First-principles data

BN in No. 216, Co atom occupying a B lattice site, charge 0, spin 1, about Cs symmetry, nucleus: N with 3 B at 1.51 to 1.55 Å and 1 Co at 1.77 Å, 1.77 Å from the atom with the most spin by r2SCAN on HSE06 geometries (remark: in a test radical the isotropic part was over 25% off the all-electron value) -> isotropic ¹⁴N hyperfine coupling a 2.25 MHz, axial ¹⁴N hyperfine coupling b (A∥ = a + 2b) -1.47 MHz
wurtzite AlN in P63mc, interstitial N next to interstitial N, charge +1, spin 1/2, about C1 symmetry, nucleus: N with 1 N at 1.39 Å and 3 Al at 1.88 to 1.97 Å, 2.38 Å from the atom with the most spin by DD-PBE0 on HSE06 geometries -> isotropic ¹⁴N hyperfine coupling a 3.79 MHz, axial ¹⁴N hyperfine coupling b (A∥ = a + 2b) 3.45 MHz, quadrupole coupling eQVzz/h of ¹⁴N 5.24 MHz, net spin on the atom (in its Voronoi cell) 0.055 electrons